First-principles data

DFT-PBEsol gives silicon substituting for arsenic in Al3NAs2 (space group I-4m2, tetragonal) (1 out of 10) (remark: doubtful) a net spin moment of the cell of 0.361 μB and a largest spin moment on one atom of 0.046 μB. DFT-PBEsol predicts that sulfur substituting for nitrogen (site 1 of 2) in beta-Si3N4 (space group P6_3/m, hexagonal) (1 out of 24) has a net spin moment of the cell of 1 μB and a largest spin moment on one atom of 0.026 μB. HSEsol gives antimony substituting for selenium in Mg6S5Se (space group P3m1, trigonal) (1 out of 4) (remark: doubtful) a net spin moment of the cell of 1 μB and a largest spin moment on one atom of 0.346 μB. DFT (r2SCAN) gives a neutral Ta interstitial in M'-YTaO4 (space group P2/c) (24-atom cell) a net spin moment of the cell of 1 μB and a largest spin moment on one atom of 0.351 μB. TPSS predicts that arsenic substituting for selenium in Sn2S3Se (space group Imm2, orthorhombic) (1 out of 4) (remark: doubtful) has a net spin moment of the cell of 0.333 μB and a largest spin moment on one atom of 0.080 μB. PBE+U predicts that a neutral vacant bismuth site in rhombohedral BiFeO3 (space group R3c, rhombohedral) (cell size N_atoms = 30) has a net spin moment of the cell of 1.001 μB and a largest spin moment on one atom of 4.164 μB. DFT-PBEsol gives Al substituting for Si (site 3 of 4) in SiO2 (space group C2) (25% Al) a net spin moment of the cell of 1 μB and a largest spin moment on one atom of 0.289 μB. optB88-vdW predicts that zinc substituting for aluminum (site 2 of 2) in Al5GaN6 (space group P31m, trigonal) (with 20% zinc) (remark: doubtful) has a net spin moment of the cell of 0.000 μB and a largest spin moment on one atom of 0.000 μB.